Simulation summary

- triclinic As2CuMg2O8 (space group No. 2): r2SCAN lattice parameter a 5.060 Å, cell parameter along the b axis 5.334 Å, c 6.621 Å